{"formula": "amorphous Si0.8Al0.2O1.63N0.18 on 4H-SiC", "xc": "r²SCAN with hybrid band edges", "remark": "a learned potential made the glass", "Ev(4H-SiC) - Ev(Si0.8Al0.2O1.63N0.18) [eV]": 2.861}
{"formula": "Si3N4 on a GaN (0001) substrate", "xc": "r²SCAN with dielectric-dependent hybrid r²SCAN band edges", "remark": "this method missed its lab check", "Ev(GaN) - Ev(Si3N4) [eV]": -0.69, "IPE threshold [eV]": 5.50, "observed": "the interface of GaN with Si3N4: valence band offset = 0.6 eV (Si3N4's edge is the higher, MBE film, in situ XPS)"}
{"formula": "amorphous La0.8P0.2O1.7 on 4H-SiC", "xc": "r²SCAN with hybrid band edges", "remark": "a learned potential made the glass", "Ev(4H-SiC) - Ev(La0.8P0.2O1.7) [eV]": 1.555}
{"formula": "InNi/Al2O3", "xc": "r²SCAN with HSE06 band edges", "remark": "a learned potential made the glass; doubtful", "ΦBp [eV]": 4.383}
{"formula": "Nb/ZrO2", "xc": "r²SCAN with HSE06 band edges", "remark": "a learned potential made the glass; doubtful", "ΦBp [eV]": 4.017}
{"formula": "crystalline Nb3HfC4/ZrO2, with 4.5 interfacial O atoms per nm²", "xc": "r²SCAN with HSE06 band edges", "remark": "a learned potential made the glass; doubtful", "ΦBp [eV]": 3.935}
{"formula": "Au/ZrO2", "xc": "r²SCAN with HSE06 band edges", "remark": "a learned potential made the glass; doubtful", "ΦBp [eV]": 3.007}
{"formula": "crystalline Ni3Mo on amorphous HfO2 with 2 O/nm² between them", "xc": "r²SCAN with HSE06 band edges", "remark": "a learned potential made the glass; doubtful", "ΦBp [eV]": 3.357}
{"formula": "BeSiO3 on a GaN substrate", "xc": "r²SCAN with hybrid band edges", "remark": "a learned potential made the glass", "Ev(GaN) - Ev(BeSiO3) [eV]": 1.531}
{"formula": "crystalline NiPt on amorphous ZrO2 with 4.5 O/nm² between them", "xc": "r²SCAN with HSE06 band edges", "remark": "a learned potential made the glass; doubtful", "ΦBp [eV]": 2.496}
{"formula": "crystalline HfTa on amorphous HfO2 with 7 O/nm² between them", "xc": "r²SCAN with HSE06 band edges", "remark": "a learned potential made the glass; doubtful", "ΦBp [eV]": 4.223}
{"formula": "Sc0.6Y0.4O0.91N0.39 on a GaN substrate", "xc": "r²SCAN with hybrid band edges", "remark": "a learned potential made the glass", "Ev(GaN) - Ev(Sc0.6Y0.4O0.91N0.39) [eV]": -0.377}
{"formula": "crystalline TiZrN2/ZrO2, with 7 interfacial O atoms per nm²", "xc": "r²SCAN with HSE06 band edges", "remark": "a learned potential made the glass; doubtful", "ΦBp [eV]": 3.308}
{"formula": "Nb (110) contact to monolayer BiOI", "xc": "r²SCAN+rVV10 with HSE06 band edges", "remark": "the sheet didn't stay whole; this method failed a lab check: a barrier's change between two contacts, against spectra", "ΦBp [eV]": 2.71}
{"formula": "Y0.9Si0.1O1.55 on a 4H-SiC substrate", "xc": "r²SCAN with hybrid band edges", "remark": "a learned potential made the glass", "Ev(4H-SiC) - Ev(Y0.9Si0.1O1.55) [eV]": 2.22}
{"formula": "crystalline Ti3AlC4/Al2O3", "xc": "r²SCAN with HSE06 band edges", "remark": "a learned potential made the glass; doubtful", "ΦBp [eV]": 4.658}
{"formula": "Cu (110) [Fm-3m]/Bi12GeO20 (110) [I23] interface", "xc": "r²SCAN+rVV10 with HSE06 band edges", "remark": "this method failed a lab check: a barrier's change between two metals on one substrate", "ΦBp [eV]": 2.32}
{"formula": "crystalline Nb3TiN4/ZrO2, with 7 interfacial O atoms per nm²", "xc": "r²SCAN with HSE06 band edges", "remark": "a learned potential made the glass; doubtful", "ΦBp [eV]": 2.764}
{"formula": "Ga0.9Ta0.1O1.6 on a 4H-SiC substrate", "xc": "r²SCAN with hybrid band edges", "remark": "a learned potential made the glass", "Ev(4H-SiC) - Ev(Ga0.9Ta0.1O1.6) [eV]": 2.641}
{"formula": "crystalline Tc/ZrO2, with 7 interfacial O atoms per nm²", "xc": "r²SCAN with HSE06 band edges", "remark": "a learned potential made the glass; doubtful", "ΦBp [eV]": 3.048}
{"formula": "Ag3Y/SiO2", "xc": "r²SCAN with HSE06 band edges", "remark": "a learned potential made the glass; doubtful", "ΦBp [eV]": 5.648}
{"formula": "amorphous Al0.7P0.3O1.8 on GaN", "xc": "r²SCAN with hybrid band edges", "remark": "a learned potential made the glass", "Ev(GaN) - Ev(Al0.7P0.3O1.8) [eV]": 2.124}
{"formula": "amorphous Al0.8Y0.2O1.5 on GaN", "xc": "r²SCAN with hybrid band edges", "remark": "a learned potential made the glass", "Ev(GaN) - Ev(Al0.8Y0.2O1.5) [eV]": 1.543}
{"formula": "Ti0.9Ta0.1O2.05 on a GaN substrate", "xc": "r²SCAN with hybrid band edges", "remark": "a learned potential made the glass", "Ev(GaN) - Ev(Ti0.9Ta0.1O2.05) [eV]": 0.954}
{"formula": "Ta3Pt/SiO2", "xc": "r²SCAN with HSE06 band edges", "remark": "a learned potential made the glass; doubtful", "ΦBp [eV]": 4.94}
{"formula": "amorphous Sn0.5Ti0.5O1.45N0.36 on GaN", "xc": "r²SCAN with hybrid band edges", "remark": "a learned potential made the glass", "Ev(GaN) - Ev(Sn0.5Ti0.5O1.45N0.36) [eV]": 0.023}
{"formula": "ZrxSi1−xO2 (x = 0.9) on a GaN substrate", "xc": "r²SCAN with hybrid band edges", "remark": "a learned potential made the glass", "Ev(GaN) - Ev(Zr0.9Si0.1O2) [eV]": 1.161}
{"formula": "Ir3Sc/HfSiO4", "xc": "r²SCAN with HSE06 band edges", "remark": "a learned potential made the glass; doubtful", "ΦBp [eV]": 4.453}
{"formula": "largely disordered AgHf/ZrO2, with 4.5 interfacial O atoms per nm²", "xc": "r²SCAN with HSE06 band edges", "remark": "a learned potential made the glass; doubtful", "ΦBp [eV]": 4.336}
{"formula": "Nb3Mg/SiO2", "xc": "r²SCAN with HSE06 band edges", "remark": "a learned potential made the glass; doubtful", "ΦBp [eV]": 5.906}
{"formula": "AlYO3 on a 4H-SiC substrate", "xc": "r²SCAN with hybrid band edges", "remark": "a learned potential made the glass", "Ev(4H-SiC) - Ev(AlYO3) [eV]": 2.58}
{"formula": "Mg0.6Ta0.4O1.6 on a GaN substrate", "xc": "r²SCAN with hybrid band edges", "remark": "a learned potential made the glass", "Ev(GaN) - Ev(Mg0.6Ta0.4O1.6) [eV]": 1.642}